Calculated properties

DFT-r2SCAN gives Na2LaYF8 in No. 119 an electron DOS effective mass of 20 m_e, a conduction band effective density of states N_c at 300 K of 2.3e+21 cm⁻³, a splitting between the lowest and second-lowest conduction bands of 0.00 eV, a valence-band hole effective mass of 3.7 m_e, a density of states effective mass of holes of 3.5 m_e and an effective density of states at the valence band edge at 300 K of 1.6e+20 cm⁻³.